DFT results

Zr6PdSe2 (space group P-62m) | HSE06 | B_0 131 GPa